alpha-quartz SiO2 in P3221, As on Si's site next to a vacancy of Si, charge -3 / r2SCAN meta-GGA / Bader charge of O (one atom 2.9 Å from the defect's centre) -1.62 e / Bader charge of O (one atom 3.0 Å from the defect's centre) -1.54 e / Bader charge of O (one atom 3.1 Å from the defect's centre) -1.62 e / Bader charge of Si (one atom 3.5 Å from the defect's centre) 3.17 e / Bader charge of O (one atom 4.0 Å from the defect's centre) -1.61 e / Bader charge of Si (one atom 4.1 Å from the defect's centre) 3.25 e
CH3CO adsorption on Ru/Si-terminated CsCl-type RuSi(110) / rev-vdW-DF2 (remark: this method missed its lab check) / formation energy (against CH4(g), H2O(g) and H2(g)) 1.87 eV
Mo adatom on Ir(111) / r²SCAN+rVV10 (remark: this method missed its lab check on metal adatoms) / adsorption energy from the free atom (negative if bound) -4.831 eV
pristine amorphous Al2O3 surface, reaction Al* + BCl3(g) → [1 B in Al's place]* + AlCl3(g) at a top Al atom (originally bonded to 3 O), 1.11 nm^2 surface supercell / RPBE//r²SCAN+rVV10 (remark: not checked against measurements; one patch of a glass that a learned potential made) / reaction energy of the conversion -1.54 eV